{"compound": "NbMoMgC", "space_group": "P-3m1", "system": "on the lattice of NbMoInC", "method": "rev-vdW-DF2", "mean density of states in a window of roughly ±0.2 eV centred on EF [states/eV per atom]": 0.646}
{"compound": "C4H10F4SiS2", "space_group": "P2_1/c", "method": "r2SCAN+rVV10+SOC", "conduction-band effective mass [m_0]": 1.28}
{"compound": "KLaHf2O6", "space_group": "Amm2", "method": "r2SCAN meta-GGA", "conduction-band effective mass [m_0]": 0.66}
{"compound": "ordered Mn2HgSe0.5Te2.5", "space_group": "Cm", "method": "r2SCAN meta-GGA", "volume [Å^3/atom]": 32.1}
{"compound": "Ga4B4As6BiSb", "space_group": "Pm", "method": "r2SCAN meta-GGA", "avg. NN distance at the B site (4 neighbors) [Å]": 2.252}
{"compound": "Rh2Mg2Sn", "space_group": "P-3m1", "method": "HSE06 hybrid DFT", "volume [Å^3/atom]": 18.2}
{"compound": "USbSe", "space_group": "P4/nmm", "lab value": "ordered moment 1.5 μB (ZrSiS type, for U)", "method": "PBEsol+SOC", "mean density of states in a window of roughly ±0.2 eV centred on EF [states/eV per atom]": 1.498, "maximum site-projected spin moment [μB]": 1.931, "largest absolute orbital contribution to an atom's magnetic moment [μB]": 2.575}
{"compound": "AgCo4NiGa2", "space_group": "R-3m", "method": "r2SCAN meta-GGA", "heat of formation [eV per atom]": 0.10}